{"formula": "self-standing CeO2(100) film of 6 cationic layers derived from the bulk Fm-3m fluorite structure", "case": "with 2 H2O taken up on each face per 29 Å² cell", "xc": "one-shot HSE06 on r2SCAN+rVV10 orbitals and geometries", "remark": "not checked against measurements", "energy relative to the bulk cubic (fluorite, Fm-3m) phase and free H2O at 0 K [meV per cation]": 11.2}